pentatitanium trisilicide (Ti5Si3) (No. 193), S_{i} diffusion
functional: r²SCAN+rVV10 on rescaled r²SCAN geometries
remark: not checked against measurements; a lower path may have been missed
migration energy Em along [001] excluding zero-point energy: 3.44 eV
migration energy Em along [001] including r2SCAN ZPE: 3.42 eV

molybdenum phosphide (MoP) (No. 187), Cl_{i} diffusion, Cl kicks out P and takes its lattice site en route
functional: PBEsol on rescaled r²SCAN geometries
remark: not checked against measurements; the small cell strains the saddle, raising its energy; reaching this path from the most stable site may cost more
migration energy Em along [001] excluding zero-point energy: 2.55 eV
migration energy Em along [001] including r2SCAN ZPE: 2.52 eV

Ta5N6 (No. 193), O_{i} diffusion
functional: r²SCAN
remark: not checked against measurements; the real crystal is probably full of vacancies, unlike this ideal one; a lower path may have been missed
migration energy Em along [001] excluding zero-point energy: 2.00 eV
zero-point-corrected activation energy for migration in the [001] direction: 1.95 eV

rhenium (Re) (No. 194), F_{i} diffusion
functional: RPBE on rescaled r²SCAN geometries
remark: not checked against measurements; reaching this path from the most stable site may cost more
migration energy Em along [001] excluding zero-point energy: 0.81 eV
migration energy Em along [001] including r2SCAN ZPE: 0.77 eV